Calculated properties

* Ba2ThAg2Se5 [C2/m, No. 12], (100) surface, 12.7 Å film: DFT (PBEsol) ionization potential (IP) 4.5 eV
* In3SeF7, Br substituting for F (site 1 of 3) in a sheet, 1 in 21: DFT (PBEsol) (remark: doubtful) ionization potential (IP) 7.6 eV
* BaSrPdAl [R3m, No. 160], nickel on the aluminum site, 1 in 7: HSE12s DOS near EF (about ±0.4 eV) 0.748 states/eV per atom
* W2SeTe3, arsenic on the tellurium site (site 1 of 3) in a sheet, 1 in 18: hybrid DFT (HSE06) (remark: doubtful) work function φ 4.8 eV
* CsCl-type CaCd: DFT (r2SCAN) DOS near EF (about ±0.4 eV) 0.618 states/eV per atom
* Ag3Ga2Al6 [R-3m, No. 166], neutral gallium self-interstitial, 44-atom cell, from the pure elements: MACE-MPA-0 (machine-learned potential) defect formation enthalpy ΔHf 1.6 eV
* Al2AsSb [I-42d]: SOGGA11-X calculated width of the largest electronic gap close to EF 3.526 eV, calculated E_LUMO − E_HOMO 3.526 eV, Voigt–Reuss–Hill shear modulus 40.61 GPa, Young's modulus (Voigt–Reuss–Hill average) 101.3 GPa, elastic stiffness constant C11 104.4 GPa, elastic stiffness constant C12 48.46 GPa
* Ti6CuAl5 [Cmmm, No. 65], molybdenum on the titanium site (next to 6 Al, 2 Cu and 4 Ti), 1 in 18: DFT (r2SCAN) DOS near EF (about ±0.4 eV) 0.800 states/eV per atom
* Zn3CdHgSeTe4 [Pm, No. 6]: DFT (r2SCAN) (remark: doubtful: it includes the strain energy of another functional's geometry) ΔE_mix vs. R3m Cd4HgSeTe4 and R3m Zn4HgSeTe4 14.39 meV per atom
* TiMo3Se7Te [P1, No. 1], bismuth on the selenium site (site 3 of 7), 1 in 14: rVV10 energy of substitution 1.9 eV
* Ge5As [C2/m, No. 12]: DFT (r2SCAN) formation energy per atom 0.3 eV atom⁻¹
* Hf5In3 [Cmmm, No. 65]: TM DOS near EF (about ±0.4 eV) 0.819 states/eV per atom
* NbCr2 [P63/mmc]: MS0 (remark: doubtful: it includes the strain energy of another functional's geometry) formation energy per atom 0.2 eV atom⁻¹; vs expt.: NbCr2 (cubic, Fd-3m): formation enthalpy = -20.9 kJ/mol (298 K)
* NaO2Cl [C2/c, No. 15], (010) surface, 12.9 Å film: DFT (r2SCAN) surface energy σ 0.3 J/m2
* Ti4CoCu3 [I4mm, No. 107]: AM05 DOS near EF (about ±0.4 eV) 0.954 states/eV per atom
* ScRhNiZn [F-43m, No. 216], neutral antisite scandium on the zinc sublattice, 32-atom cell: hybrid DFT (HSE06) DOS near EF (about ±0.4 eV) 0.401 states/eV per atom
* Mn3Ge2 [R-3m, No. 166]: DFT (r2SCAN) (remark: doubtful) cell volume per atom 15 A^3/atom
* HfPd14Al [P4/mmm, No. 123], neutral palladium vacancy defect (site 3 of 5), 32-atom cell: HSEsol DOS near EF (about ±0.4 eV) 0.630 states/eV per atom
* Ag3PdAu2Sn8 [Pm]: DFT (r2SCAN) formation energy per atom -0.1 eV atom⁻¹
* Ti2Ni [Cmcm], (110) surface, 8.5 Å film: hybrid DFT (HSE06) calculated electronic band gap 0.0 eV
* Mg3HfIn4 [C2/m]: DFT (PBEsol) unit cell dimension a 6.305 Å, b-axis lattice constant 6.294 Å, cell parameter along the c axis 9.250 Å
* Ba2Au4In3Sb [P-4m2, No. 115]: r2SCAN+SOC DOS near EF (about ±0.4 eV) 0.495 states/eV per atom
* Cd2Zn3S3Se2 [R3m, No. 160], (11-20) surface, 8.0 Å film: hybrid DFT (HSE06) surface energy σ 0.3 J/m2
* W2S3Se [P3m1], neutral H interstitial, 24-atom cell: DFT (r2SCAN) (remark: doubtful) net μ_spin per cell 0.310 μ_B, maximum spin magnetic moment on a single atom 0.054 μ_B
* NiAlS2 [I-42d, No. 122], (110) surface, 3.7 Å film: DFT (r2SCAN) (remark: doubtful: it includes the strain energy of another functional's geometry) surface energy σ 0.5 J/m2
* RhPt [P4/nmm, No. 129]: DFT (r2SCAN) cell volume per atom 15 A^3/atom
* wolframite-type InTaO4, cobalt on the tantalum site, 1 in 4: r2SCAN+rVV10 calculated E_LUMO − E_HOMO 0.555 eV
* RhAu4 [I4/m, No. 87]: optPBE-vdW (remark: doubtful: it includes the strain energy of another functional's geometry) formation energy per atom 0.1 eV atom⁻¹
* HfZr3Sn2N2 [P3m1], neutral N vacancy (next to 3 Hf and 3 Zr), 32-atom cell, from the pure elements: PET-MAD-S 1.6 (machine-learned potential) defect formation enthalpy ΔHf 4.2 eV
* MgAl2O4 [Cmcm, No. 63], phosphorus on the magnesium site, 25% P: DFT (r2SCAN) net μ_spin per cell 1 μ_B, maximum spin magnetic moment on a single atom 0.259 μ_B
* GdCo4B [P6/mmm], neutral Co vacancy (6-fold site), 36-atom cell: DFT (PBEsol) DOS near EF (about ±0.4 eV) 1.186 states/eV per atom, spin polarization around the Fermi energy -42.26 %, maximum spin magnetic moment on a single atom 6.883 μ_B
* rock-salt YN [Fm-3m, No. 225], carbon on the nitrogen site, 1 in 16: DFT (LDA) (remark: doubtful: the moment doesn't fit the electron count, so bands are partly filled on this k-mesh) net μ_spin per cell 0.772 μ_B, maximum spin magnetic moment on a single atom 0.159 μ_B